First-principles data

At the HISS level, BaCu2Ge in P63/mmc shows a density of states within about 0.2 eV of the Fermi level of 0.253 states/eV per atom.
According to MS-PBEl, A15 V3Au in Pm-3n, no. 223 (+1.5% biaxial strain in the (111) plane, other dimensions held) has a density of states within about 0.2 eV of the Fermi level of 1.592 states/eV per atom, an energy relative to the unstrained cell of 5.936 meV/atom and a mean in-plane stress, positive in tension of 5.549 GPa.